First-principles data

LAK with a full core hole on r2SCAN geometries run on amorphous mixed oxide of indium, gallium and zinc in the atomic proportions 1:1:2, O atom (neighbours Ga at 1.91 Å (which has 4 O), Zn at 1.94 Å (4 O), Zn at 1.99 Å (3 O), Zn at 2.13 Å (4 O); 2.28 Å from the defect) at an O vacancy (charge +2; the missing O was bonded to 1 Ga and 3 Zn; nearest metals Zn at 2.2 Å, Zn at 2.3 Å, Zn at 2.3 Å, Ga at 2.7 Å and Zn at 3.2 Å), 1 eV broadening, energy scale calibrated to ZnO's measured peak (remark: such values missed their lab check; a learned potential made the glass) finished: onset of the O K-edge absorption (where the cross-section reaches 0.25 Mb) = 532.00 eV, centroid of the O K-edge absorption (over 528 to 548 eV) = 538.50 eV, peak energy of the O K-edge absorption (1st of 2 peaks) = 535.4 eV, peak energy of the O K-edge absorption (2nd of 2 peaks) = 542.2 eV
r2SCAN with a full core hole run on amorphous InGaZnO4 of low density (5.24 g/cm³), O atom (neighbours Ga at 1.91 Å (which has 4 O), Ga at 1.91 Å (4 O), In at 2.33 Å (5 O), In at 2.42 Å (6 O)), defect-free, quenched sample 5, 1 eV broadening, energy scale calibrated to ZnO's measured peak (remark: such values missed their lab check; a learned potential made the glass) finished: onset of the O K-edge absorption (where the cross-section reaches 0.25 Mb) = 532.50 eV, centroid of the O K-edge absorption (over 528 to 548 eV) = 538.38 eV, peak energy of the O K-edge absorption (1st of 2 peaks) = 534.3 eV, peak energy of the O K-edge absorption (2nd of 2 peaks) = 538.9 eV
r2SCAN with half a core hole run on amorphous In-Ga-Zn oxide (In:Ga:Zn = 2:1:1), O atom (neighbours Ga at 1.83 Å (which has 4 O), In at 2.19 Å (5 O), In at 2.21 Å (6 O), In at 2.58 Å (6 O)), defect-free, quenched sample 5, 1 eV broadening, energy scale calibrated to ZnO's measured peak (remark: such values missed their lab check; a learned potential made the glass) finished: onset of the O K-edge absorption (where the cross-section reaches 0.25 Mb) = 532.06 eV, centroid of the O K-edge absorption (over 528 to 548 eV) = 538.56 eV, peak energy of the O K-edge absorption (1st of 3 peaks) = 534.0 eV, peak energy of the O K-edge absorption (2nd of 3 peaks) = 538.3 eV, peak energy of the O K-edge absorption (3rd of 3 peaks) = 541.8 eV
r2SCAN with a full core hole run on amorphous ternary oxide containing indium and zinc in a mole ratio of 1 to 5, O atom (neighbours Zn at 1.97 Å (which has 4 O), Zn at 2.01 Å (4 O), In at 2.11 Å (5 O), In at 2.22 Å (5 O)), defect-free, quenched sample 3, 1 eV broadening, energy scale calibrated to ZnO's measured peak (remark: such values missed their lab check; a learned potential made the glass) finished: onset of the O K-edge absorption (where the cross-section reaches 0.25 Mb) = 531.60 eV, centroid of the O K-edge absorption (over 528 to 548 eV) = 538.63 eV, peak energy of the O K-edge absorption (1st of 3 peaks) = 535.5 eV, peak energy of the O K-edge absorption (2nd of 3 peaks) = 537.2 eV, peak energy of the O K-edge absorption (3rd of 3 peaks) = 544.3 eV
LAK with a full core hole on r2SCAN geometries run on amorphous ternary oxide containing gallium and zinc in a mole ratio of 5 to 1, O atom (neighbours Ga at 1.85 Å (which has 4 O), Ga at 1.85 Å (4 O), Ga at 1.89 Å (5 O)), defect-free, quenched sample 8, 1 eV broadening, energy scale calibrated to ZnO's measured peak (remark: such values missed their lab check; a learned potential made the glass) finished: onset of the O K-edge absorption (where the cross-section reaches 0.25 Mb) = 533.30 eV, centroid of the O K-edge absorption (over 528 to 548 eV) = 539.00 eV, peak energy of the O K-edge absorption (1st of 3 peaks) = 535.1 eV, peak energy of the O K-edge absorption (2nd of 3 peaks) = 538.5 eV, peak energy of the O K-edge absorption (3rd of 3 peaks) = 542.1 eV
r2SCAN with a full core hole run on amorphous mixed oxide of indium, gallium and zinc in the atomic proportions 2:1:3, O atom (neighbours Ga at 1.83 Å (which has 4 O), Zn at 1.91 Å (4 O), In at 2.08 Å (5 O)), defect-free, quenched sample 3, 1 eV broadening, energy scale calibrated to ZnO's measured peak (remark: such values missed their lab check; a learned potential made the glass) finished: onset of the O K-edge absorption (where the cross-section reaches 0.25 Mb) = 532.06 eV, centroid of the O K-edge absorption (over 528 to 548 eV) = 538.60 eV, peak energy of the O K-edge absorption (1st of 3 peaks) = 535.4 eV, peak energy of the O K-edge absorption (2nd of 3 peaks) = 538.3 eV, peak energy of the O K-edge absorption (3rd of 3 peaks) = 542.6 eV
r2SCAN with half a core hole run on amorphous ternary oxide containing gallium and zinc in a mole ratio of 1 to 5, O atom (neighbours Ga at 1.89 Å (which has 4 O), Zn at 1.96 Å (4 O), Zn at 2.08 Å (5 O), Zn at 2.23 Å (4 O)), defect-free, quenched sample 3, 1 eV broadening, energy scale calibrated to ZnO's measured peak (remark: such values missed their lab check; a learned potential made the glass) finished: onset of the O K-edge absorption (where the cross-section reaches 0.25 Mb) = 532.38 eV, centroid of the O K-edge absorption (over 528 to 548 eV) = 538.61 eV, peak energy of the O K-edge absorption (1st of 4 peaks) = 535.5 eV, peak energy of the O K-edge absorption (2nd of 4 peaks) = 536.8 eV, peak energy of the O K-edge absorption (3rd of 4 peaks) = 541.7 eV, peak energy of the O K-edge absorption (4th of 4 peaks) = 544.8 eV
LAK with a full core hole on r2SCAN geometries run on amorphous ternary oxide containing gallium and zinc in a mole ratio of 1 to 1, O atom (neighbours Ga at 1.87 Å (which has 4 O), Zn at 1.90 Å (3 O), Zn at 1.97 Å (4 O), Zn at 2.15 Å (4 O); 2.75 Å from the defect) at an O vacancy (charge +2; the missing O was bonded to 4 Zn; nearest metals Zn at 2.3 Å, Zn at 2.5 Å, Zn at 2.7 Å, Zn at 2.7 Å and Ga at 3.3 Å), 1 eV broadening, energy scale calibrated to ZnO's measured peak (remark: such values missed their lab check; a learned potential made the glass) finished: onset of the O K-edge absorption (where the cross-section reaches 0.25 Mb) = 532.24 eV, centroid of the O K-edge absorption (over 528 to 548 eV) = 538.79 eV, peak energy of the O K-edge absorption (1st of 3 peaks) = 534.0 eV, peak energy of the O K-edge absorption (2nd of 3 peaks) = 541.9 eV, peak energy of the O K-edge absorption (3rd of 3 peaks) = 544.0 eV
LAK with a full core hole on r2SCAN geometries run on In2O3 in the amorphous state, O atom (neighbours In at 2.10 Å (which has 5 O), In at 2.16 Å (6 O), In at 2.19 Å (6 O)), defect-free, quenched sample 2, rearranged to a lower form, 1 eV broadening, energy scale calibrated to ZnO's measured peak (remark: such values missed their lab check; a learned potential made the glass) finished: onset of the O K-edge absorption (where the cross-section reaches 0.25 Mb) = 530.79 eV, centroid of the O K-edge absorption (over 528 to 548 eV) = 538.09 eV, peak energy of the O K-edge absorption (1st of 2 peaks) = 533.3 eV, peak energy of the O K-edge absorption (2nd of 2 peaks) = 536.7 eV
LAK with a full core hole on r2SCAN geometries run on amorphous ternary oxide containing indium and gallium in a mole ratio of 2 to 1, O atom (neighbours Ga at 1.87 Å (which has 4 O), Ga at 1.92 Å (5 O), In at 2.10 Å (6 O); 2.48 Å from the defect) at an O vacancy (charge +2; the missing O was bonded to 1 In and 2 Ga; nearest metals Ga at 2.1 Å, In at 2.2 Å, Ga at 2.6 Å, Ga at 2.8 Å and In at 3.6 Å), 1 eV broadening, energy scale calibrated to ZnO's measured peak (remark: such values missed their lab check; a learned potential made the glass; includes a lasting rearrangement of the glass) finished: onset of the O K-edge absorption (where the cross-section reaches 0.25 Mb) = 532.06 eV, centroid of the O K-edge absorption (over 528 to 548 eV) = 538.71 eV, peak energy of the O K-edge absorption (1st of 3 peaks) = 534.2 eV, peak energy of the O K-edge absorption (2nd of 3 peaks) = 538.7 eV, peak energy of the O K-edge absorption (3rd of 3 peaks) = 542.0 eV
LAK with a full core hole on r2SCAN geometries run on amorphous ternary oxide containing indium and zinc in a mole ratio of 1 to 2, O atom (neighbours Zn at 2.00 Å (which has 4 O), Zn at 2.01 Å (4 O), Zn at 2.06 Å (4 O), In at 2.06 Å (4 O); 2.26 Å from the defect) at an O vacancy (charge +2; the missing O was bonded to 2 In and 2 Zn; nearest metals Zn at 2.2 Å, In at 2.5 Å, In at 2.6 Å, Zn at 2.7 Å and Zn at 3.1 Å), 1 eV broadening, energy scale calibrated to ZnO's measured peak (remark: such values missed their lab check; a learned potential made the glass) finished: onset of the O K-edge absorption (where the cross-section reaches 0.25 Mb) = 531.56 eV, centroid of the O K-edge absorption (over 528 to 548 eV) = 538.38 eV, peak energy of the O K-edge absorption (1st of 2 peaks) = 534.8 eV, peak energy of the O K-edge absorption (2nd of 2 peaks) = 542.6 eV
LAK with a full core hole on r2SCAN geometries run on amorphous In-Ga oxide (In:Ga = 1:2), O atom (neighbours Ga at 1.83 Å (which has 5 O), Ga at 1.90 Å (5 O), In at 2.23 Å (6 O)), defect-free, quenched sample 8, 1 eV broadening, energy scale calibrated to ZnO's measured peak (remark: such values missed their lab check; a learned potential made the glass) finished: onset of the O K-edge absorption (where the cross-section reaches 0.25 Mb) = 532.56 eV, centroid of the O K-edge absorption (over 528 to 548 eV) = 538.70 eV, peak energy of the O K-edge absorption (1st of 3 peaks) = 534.4 eV, peak energy of the O K-edge absorption (2nd of 3 peaks) = 536.4 eV, peak energy of the O K-edge absorption (3rd of 3 peaks) = 539.3 eV
r2SCAN with a full core hole run on amorphous mixed oxide of indium, gallium and zinc in the atomic proportions 3:2:1, O atom (neighbours Ga at 1.80 Å (which has 4 O), In at 2.10 Å (5 O), In at 2.16 Å (6 O)), defect-free, quenched sample 6, 1 eV broadening, energy scale calibrated to ZnO's measured peak (remark: such values missed their lab check; a learned potential made the glass) finished: onset of the O K-edge absorption (where the cross-section reaches 0.25 Mb) = 532.19 eV, centroid of the O K-edge absorption (over 528 to 548 eV) = 538.35 eV, peak energy of the O K-edge absorption (1st of 2 peaks) = 534.0 eV, peak energy of the O K-edge absorption (2nd of 2 peaks) = 536.1 eV
r2SCAN with a full core hole run on amorphous ternary oxide containing indium and gallium in a mole ratio of 3 to 1, O atom (neighbours Ga at 1.86 Å (which has 4 O), Ga at 2.09 Å (6 O), In at 2.19 Å (6 O), In at 2.40 Å (6 O)), defect-free, quenched sample 6, rearranged to a lower form, 1 eV broadening, energy scale calibrated to ZnO's measured peak (remark: such values missed their lab check; a learned potential made the glass) finished: onset of the O K-edge absorption (where the cross-section reaches 0.25 Mb) = 531.89 eV, centroid of the O K-edge absorption (over 528 to 548 eV) = 538.62 eV, peak energy of the O K-edge absorption (1st of 6 peaks) = 533.3 eV, peak energy of the O K-edge absorption (2nd of 6 peaks) = 535.1 eV, peak energy of the O K-edge absorption (3rd of 6 peaks) = 537.1 eV, peak energy of the O K-edge absorption (4th of 6 peaks) = 539.3 eV
r2SCAN with a full core hole run on amorphous mixed oxide of indium, gallium and zinc in the atomic proportions 10:1:1, O atom (neighbours In at 2.11 Å (which has 5 O), In at 2.18 Å (5 O), In at 2.19 Å (5 O), In at 2.25 Å (6 O)), defect-free, quenched sample 7, 1 eV broadening, energy scale calibrated to ZnO's measured peak (remark: such values missed their lab check; a learned potential made the glass) finished: onset of the O K-edge absorption (where the cross-section reaches 0.25 Mb) = 531.38 eV, centroid of the O K-edge absorption (over 528 to 548 eV) = 538.46 eV, peak energy of the O K-edge absorption (1st of 3 peaks) = 532.9 eV, peak energy of the O K-edge absorption (2nd of 3 peaks) = 538.2 eV, peak energy of the O K-edge absorption (3rd of 3 peaks) = 539.7 eV
LAK with a full core hole on r2SCAN geometries run on amorphous ternary oxide containing indium and gallium in a mole ratio of 1 to 5, O atom (neighbours Ga at 1.83 Å (which has 4 O), Ga at 1.88 Å (4 O), Ga at 1.92 Å (4 O); 2.42 Å from the defect) at an O vacancy (charge +2; the missing O was bonded to 3 Ga; nearest metals Ga at 2.2 Å, Ga at 2.6 Å, Ga at 2.9 Å, Ga at 3.1 Å and Ga at 3.1 Å), 1 eV broadening, energy scale calibrated to ZnO's measured peak (remark: such values missed their lab check; a learned potential made the glass) finished: onset of the O K-edge absorption (where the cross-section reaches 0.25 Mb) = 532.94 eV, centroid of the O K-edge absorption (over 528 to 548 eV) = 538.68 eV, peak energy of the O K-edge absorption (1st of 2 peaks) = 536.1 eV, peak energy of the O K-edge absorption (2nd of 2 peaks) = 543.4 eV
r2SCAN with half a core hole run on amorphous mixed oxide of indium, gallium and zinc in the atomic proportions 1:4:1, O atom (neighbours Ga at 1.85 Å (which has 4 O), Ga at 1.87 Å (4 O), In at 2.28 Å (6 O); 2.49 Å from the defect) at an O vacancy (charge 0; the missing O was bonded to 2 Ga and 1 Zn; nearest metals Ga at 1.6 Å, Zn at 1.7 Å, Ga at 2.2 Å, Ga at 2.6 Å and In at 3.3 Å), 1 eV broadening, energy scale calibrated to ZnO's measured peak (remark: such values missed their lab check; a learned potential made the glass) finished: onset of the O K-edge absorption (where the cross-section reaches 0.25 Mb) = 531.90 eV, centroid of the O K-edge absorption (over 528 to 548 eV) = 538.76 eV, peak energy of the O K-edge absorption (1st of 4 peaks) = 534.3 eV, peak energy of the O K-edge absorption (2nd of 4 peaks) = 537.1 eV, peak energy of the O K-edge absorption (3rd of 4 peaks) = 539.4 eV, peak energy of the O K-edge absorption (4th of 4 peaks) = 542.3 eV
r2SCAN with half a core hole run on Ga2O3 in the amorphous state, O atom (of a hydroxyl; neighbours Ga at 1.87 Å (which has 4 O), Ga at 1.98 Å (5 O); H at 0.967 Å; 0.97 Å from the defect) at interstitial H (charge +1; as a hydroxyl; nearest metals Ga at 2.4 Å, Ga at 2.4 Å, Ga at 2.8 Å, Ga at 3.0 Å and Ga at 3.3 Å), 1 eV broadening, energy scale calibrated to ZnO's measured peak (remark: such values missed their lab check; a learned potential made the glass) finished: onset of the O K-edge absorption (where the cross-section reaches 0.25 Mb) = 534.52 eV, centroid of the O K-edge absorption (over 528 to 548 eV) = 540.66 eV, peak energy of the O K-edge absorption (1st of 5 peaks) = 537.1 eV, peak energy of the O K-edge absorption (2nd of 5 peaks) = 539.1 eV, peak energy of the O K-edge absorption (3rd of 5 peaks) = 540.7 eV, peak energy of the O K-edge absorption (4th of 5 peaks) = 543.2 eV
r2SCAN with a full core hole run on amorphous In-Ga-Zn oxide (In:Ga:Zn = 1:3:6), O atom (neighbours Ga at 1.82 Å (which has 4 O), Zn at 2.00 Å (5 O), Zn at 2.01 Å (4 O), Zn at 2.41 Å (5 O)), defect-free, quenched sample 8, 1 eV broadening, energy scale calibrated to ZnO's measured peak (remark: such values missed their lab check; a learned potential made the glass) finished: onset of the O K-edge absorption (where the cross-section reaches 0.25 Mb) = 532.18 eV, centroid of the O K-edge absorption (over 528 to 548 eV) = 538.72 eV, peak energy of the O K-edge absorption (1st of 4 peaks) = 534.3 eV, peak energy of the O K-edge absorption (2nd of 4 peaks) = 537.5 eV, peak energy of the O K-edge absorption (3rd of 4 peaks) = 543.2 eV, peak energy of the O K-edge absorption (4th of 4 peaks) = 546.0 eV
r2SCAN with half a core hole run on amorphous Ga-Zn oxide (Ga:Zn = 2:1), O atom (neighbours Ga at 1.89 Å (which has 4 O), Ga at 1.91 Å (4 O), Zn at 2.11 Å (4 O), Zn at 2.20 Å (4 O)), defect-free, quenched sample 2, 1 eV broadening, energy scale calibrated to ZnO's measured peak (remark: such values missed their lab check; a learned potential made the glass) finished: onset of the O K-edge absorption (where the cross-section reaches 0.25 Mb) = 532.89 eV, centroid of the O K-edge absorption (over 528 to 548 eV) = 538.77 eV, peak energy of the O K-edge absorption (1st of 2 peaks) = 535.0 eV, peak energy of the O K-edge absorption (2nd of 2 peaks) = 538.2 eV
r2SCAN with a full core hole run on amorphous mixed oxide of indium, gallium and zinc in the atomic proportions 3:1:2, O atom (neighbours Ga at 1.87 Å (which has 4 O), Zn at 1.99 Å (4 O), Zn at 2.14 Å (4 O), Ga at 2.14 Å (5 O)), defect-free, quenched sample 5, 1 eV broadening, energy scale calibrated to ZnO's measured peak (remark: such values missed their lab check; a learned potential made the glass) finished: onset of the O K-edge absorption (where the cross-section reaches 0.25 Mb) = 532.61 eV, centroid of the O K-edge absorption (over 528 to 548 eV) = 538.30 eV, peak energy of the O K-edge absorption (1st of 4 peaks) = 534.8 eV, peak energy of the O K-edge absorption (2nd of 4 peaks) = 537.4 eV, peak energy of the O K-edge absorption (3rd of 4 peaks) = 542.3 eV, peak energy of the O K-edge absorption (4th of 4 peaks) = 546.2 eV
r2SCAN with half a core hole run on amorphous mixed oxide of indium, gallium and zinc in the atomic proportions 2:3:1, O atom (neighbours Zn at 2.00 Å (which has 5 O), Zn at 2.02 Å (5 O), In at 2.14 Å (6 O), In at 2.21 Å (6 O)), defect-free, quenched sample 5, 1 eV broadening, energy scale calibrated to ZnO's measured peak (remark: such values missed their lab check; a learned potential made the glass) finished: onset of the O K-edge absorption (where the cross-section reaches 0.25 Mb) = 531.31 eV, centroid of the O K-edge absorption (over 528 to 548 eV) = 538.60 eV, peak energy of the O K-edge absorption (1st of 4 peaks) = 532.5 eV, peak energy of the O K-edge absorption (2nd of 4 peaks) = 538.1 eV, peak energy of the O K-edge absorption (3rd of 4 peaks) = 541.0 eV, peak energy of the O K-edge absorption (4th of 4 peaks) = 546.9 eV
LAK with a full core hole on r2SCAN geometries run on amorphous mixed oxide of indium, gallium and zinc in the atomic proportions 5:1:3, O atom (neighbours Ga at 1.93 Å (which has 4 O), Zn at 2.09 Å (5 O), In at 2.15 Å (5 O), In at 2.18 Å (6 O)), defect-free, quenched sample 2, 1 eV broadening, energy scale calibrated to ZnO's measured peak (remark: such values missed their lab check; a learned potential made the glass) finished: onset of the O K-edge absorption (where the cross-section reaches 0.25 Mb) = 532.19 eV, centroid of the O K-edge absorption (over 528 to 548 eV) = 538.28 eV, peak energy of the O K-edge absorption (1st of 3 peaks) = 534.4 eV, peak energy of the O K-edge absorption (2nd of 3 peaks) = 536.4 eV, peak energy of the O K-edge absorption (3rd of 3 peaks) = 539.5 eV
r2SCAN with half a core hole run on amorphous ternary oxide containing indium and zinc in a mole ratio of 2 to 1, O atom (neighbours Zn at 1.97 Å (which has 4 O), In at 2.20 Å (5 O), In at 2.27 Å (7 O), In at 2.37 Å (6 O); 2.76 Å from the defect) at an O vacancy (charge +2; the missing O was bonded to 3 In; nearest metals In at 2.1 Å, In at 2.6 Å, In at 3.4 Å, In at 3.5 Å and In at 3.5 Å), 1 eV broadening, energy scale calibrated to ZnO's measured peak (remark: such values missed their lab check; a learned potential made the glass) finished: onset of the O K-edge absorption (where the cross-section reaches 0.25 Mb) = 531.16 eV, centroid of the O K-edge absorption (over 528 to 548 eV) = 537.93 eV, peak energy of the O K-edge absorption (1st of 3 peaks) = 533.3 eV, peak energy of the O K-edge absorption (2nd of 3 peaks) = 537.5 eV, peak energy of the O K-edge absorption (3rd of 3 peaks) = 545.8 eV
r2SCAN with half a core hole run on amorphous In-Zn oxide (In:Zn = 5:1), O atom (of a hydroxyl; neighbours Zn at 2.04 Å (which has 5 O), In at 2.23 Å (5 O), In at 2.36 Å (6 O); H at 0.992 Å; 0.99 Å from the defect) at interstitial H (charge +1; as a hydroxyl; nearest metals Zn at 2.4 Å, In at 2.6 Å, Zn at 2.7 Å, In at 2.7 Å and In at 2.8 Å), 1 eV broadening, energy scale calibrated to ZnO's measured peak (remark: such values missed their lab check; a learned potential made the glass) finished: onset of the O K-edge absorption (where the cross-section reaches 0.25 Mb) = 533.22 eV, centroid of the O K-edge absorption (over 528 to 548 eV) = 540.01 eV, peak energy of the O K-edge absorption (1st of 2 peaks) = 539.4 eV, peak energy of the O K-edge absorption (2nd of 2 peaks) = 545.1 eV
r2SCAN with a full core hole run on amorphous mixed oxide of indium, gallium and zinc in the atomic proportions 4:1:1, O atom (neighbours Zn at 1.96 Å (which has 4 O), In at 2.12 Å (5 O), In at 2.20 Å (6 O), In at 2.24 Å (5 O)), defect-free, quenched sample 5, rearranged to a lower form, 1 eV broadening, energy scale calibrated to ZnO's measured peak (remark: such values missed their lab check; a learned potential made the glass) finished: onset of the O K-edge absorption (where the cross-section reaches 0.25 Mb) = 531.98 eV, centroid of the O K-edge absorption (over 528 to 548 eV) = 538.28 eV, peak energy of the O K-edge absorption (1st of 2 peaks) = 533.5 eV, peak energy of the O K-edge absorption (2nd of 2 peaks) = 537.8 eV
r2SCAN with half a core hole run on amorphous mixed oxide of indium, gallium and zinc in the atomic proportions 4:2:3, O atom (of a hydroxyl; neighbours In at 2.15 Å (which has 5 O), In at 2.34 Å (6 O), In at 2.52 Å (5 O); H at 0.978 Å; 0.98 Å from the defect) at interstitial H (charge +1; as a hydroxyl; nearest metals In at 2.6 Å, In at 2.7 Å, In at 2.8 Å, In at 2.9 Å and Ga at 3.1 Å), 1 eV broadening, energy scale calibrated to ZnO's measured peak (remark: such values missed their lab check; a learned potential made the glass) finished: onset of the O K-edge absorption (where the cross-section reaches 0.25 Mb) = 533.13 eV, centroid of the O K-edge absorption (over 528 to 548 eV) = 539.55 eV, peak energy of the O K-edge absorption (1st of 3 peaks) = 535.0 eV, peak energy of the O K-edge absorption (2nd of 3 peaks) = 538.1 eV, peak energy of the O K-edge absorption (3rd of 3 peaks) = 546.9 eV
r2SCAN with half a core hole run on amorphous mixed oxide of indium, gallium and zinc in the atomic proportions 1:1:4, O atom (neighbours Zn at 1.92 Å (which has 4 O), In at 2.10 Å (4 O), In at 2.14 Å (5 O), Zn at 2.27 Å (5 O)), defect-free, quenched sample 5, 1 eV broadening, energy scale calibrated to ZnO's measured peak (remark: such values missed their lab check; a learned potential made the glass) finished: onset of the O K-edge absorption (where the cross-section reaches 0.25 Mb) = 531.57 eV, centroid of the O K-edge absorption (over 528 to 548 eV) = 538.49 eV, peak energy of the O K-edge absorption (1st of 4 peaks) = 533.0 eV, peak energy of the O K-edge absorption (2nd of 4 peaks) = 535.7 eV, peak energy of the O K-edge absorption (3rd of 4 peaks) = 540.9 eV, peak energy of the O K-edge absorption (4th of 4 peaks) = 545.5 eV
r2SCAN with half a core hole run on amorphous ternary oxide containing gallium and zinc in a mole ratio of 1 to 2, O atom (neighbours Ga at 1.88 Å (which has 4 O), Zn at 1.97 Å (4 O), Zn at 2.02 Å (4 O), Zn at 2.42 Å (5 O)), defect-free, quenched sample 7, 1 eV broadening, energy scale calibrated to ZnO's measured peak (remark: such values missed their lab check; a learned potential made the glass) finished: onset of the O K-edge absorption (where the cross-section reaches 0.25 Mb) = 531.93 eV, centroid of the O K-edge absorption (over 528 to 548 eV) = 538.73 eV, peak energy of the O K-edge absorption (1st of 4 peaks) = 534.3 eV, peak energy of the O K-edge absorption (2nd of 4 peaks) = 536.5 eV, peak energy of the O K-edge absorption (3rd of 4 peaks) = 540.5 eV, peak energy of the O K-edge absorption (4th of 4 peaks) = 542.8 eV